DFT-PBEsol predicts that Zr₄AlAs (P4/mcc) has a formation energy of -0.7 eV/atom.
WC predicts that Ni at the Pt position in Mo₅RuPtAl (Pmm2) (site fraction 1/4) has a density of states within about 0.4 eV of the Fermi level of 0.643 states/eV per atom.
DFT (r2SCAN) predicts that the (112̄0) surface plane of V₂SnO₆ (P3̄1m) (t_film = 4.9 Å) has an electron affinity of 5.3 eV.
DFT (r2SCAN) predicts that a neutral Pd vacancy (site 1 of 3) in SrPd4Si (Pmma) (24-atom cell) has a largest shift of a host atom of 0.198 Å.